triclinic AgH₃F₆ (space group P-1, #2) was studied in r²SCAN+rVV10, where its in-plane conduction-band effective mass equals 2.4 m0, its electron density-of-states effective mass equals 6.8 m0, its effective DOS Nc (T = 300 K) equals 4.4e+20 per cm³, its energy distance from the lowest conduction band to the next equals 0.89 eV, its hole effective mass equals 4.5 m0 and its in-plane mh* equals 3.0 m0. Within r²SCAN+rVV10, monoclinic MnB₁₂H₁₂ (space group C2/m, #12) is found to have an in-plane conduction-band effective mass of 4.0 m0, an electron density-of-states effective mass of 3.2 m0, an effective DOS Nc (T = 300 K) of 1.5e+20 per cm³, a ΔE to next CB (same spin) of 0.00 eV, a hole effective mass of 8.6 m0 and an in-plane mh* of 5.9 m0. orthorhombic Tl₂CuCoO₄ (space group Fddd, #70) was studied in r²SCAN+U+rVV10, where its in-plane conduction-band effective mass equals 0.96 m0, its electron density-of-states effective mass equals 1.9 m0, its effective DOS Nc (T = 300 K) equals 6.8e+19 per cm³, its ΔE to next CB (same spin) equals 0.07 eV, its hole effective mass equals 1.3 m0 and its in-plane mh* equals 2.6 m0. Within r²SCAN+rVV10, monoclinic SnON (space group C2/m, #12) is found to have an in-plane conduction-band effective mass of 0.69 m0, an electron density-of-states effective mass of 2.2 m0, an effective DOS Nc (T = 300 K) of 7.9e+19 per cm³, an energy distance from the lowest conduction band to the next of 0.49 eV, a hole effective mass of 1.0 m0 and an in-plane mh* of 0.74 m0. monoclinic PbEuI₄ (space group C2/m, #12) was studied in r²SCAN+rVV10, where its in-plane conduction-band effective mass equals 0.37 m0, its electron density-of-states effective mass equals 0.50 m0, its effective DOS Nc (T = 300 K) equals 8.8e+18 per cm³, its ΔE to next CB (same spin) equals 0.51 eV, its opposite-spin CB edge relative to the overall CB minimum equals 0.02 eV and its hole effective mass equals 28 m0. orthorhombic Nb(S₂)(P₂S₆) (space group Cmce, #64) was studied in r²SCAN+rVV10, where its in-plane conduction-band effective mass equals 2.8 m0, its electron density-of-states effective mass equals 2.7 m0, its effective DOS Nc (T = 300 K) equals 1.1e+20 per cm³, its energy distance from the lowest conduction band to the next equals 0.02 eV, its hole effective mass equals 19 m0 and its in-plane mh* equals 14 m0. NbO2I (space group Pnma) was studied in r²SCAN+rVV10, where its in-plane conduction-band effective mass equals 0.59 m0, its electron density-of-states effective mass equals 1.0 m0, its effective DOS Nc (T = 300 K) equals 2.6e+19 per cm³, its energy distance from the lowest conduction band to the next equals 0.00 eV, its hole effective mass equals 0.94 m0 and its in-plane mh* equals 0.72 m0. ramanite-(Rb) (RbB₅O₆(OH)₄·2H₂O) was studied in r²SCAN+rVV10, where its in-plane conduction-band effective mass equals 0.61 m0, its electron density-of-states effective mass equals 0.59 m0, its effective DOS Nc (T = 300 K) equals 1.1e+19 per cm³, its energy distance from the lowest conduction band to the next equals 0.85 eV, its hole effective mass equals 18 m0 and its in-plane mh* equals 17 m0. Within r²SCAN+rVV10, ScTeCl (space group Pmmn) is found to have an in-plane conduction-band effective mass of 1.1 m0, an electron density-of-states effective mass of 2.6 m0, an effective DOS Nc (T = 300 K) of 1.1e+20 per cm³, an energy distance from the lowest conduction band to the next of 0.00 eV, a hole effective mass of 0.37 m0 and an in-plane mh* of 0.25 m0. Within r²SCAN+rVV10, GdDyS2Cl2 (space group Pmm2) is found to have an in-plane conduction-band effective mass of 6.0 m0, an electron density-of-states effective mass of 10 m0, an effective DOS Nc (T = 300 K) of 8.2e+20 per cm³, a ΔE to next CB (same spin) of 0.01 eV, a hole effective mass of 0.54 m0 and an in-plane mh* of 0.36 m0. monoclinic AuTiF₆ (space group C2/m, #12) was studied in r²SCAN+U+rVV10, where its in-plane conduction-band effective mass equals 12 m0, its electron density-of-states effective mass equals 22 m0, its effective DOS Nc (T = 300 K) equals 2.6e+21 per cm³, its ΔE to next CB (same spin) equals 1.61 eV, its hole effective mass equals 25 m0 and its in-plane mh* equals 18 m0. Within r²SCAN+rVV10, monoclinic SnGe₂F₈ (space group C2/m, #12) is found to have an in-plane conduction-band effective mass of 0.93 m0, an electron density-of-states effective mass of 4.2 m0, an effective DOS Nc (T = 300 K) of 2.2e+20 per cm³, an energy distance from the lowest conduction band to the next of 2.19 eV, a hole effective mass of 2.7 m0 and an in-plane mh* of 2.5 m0.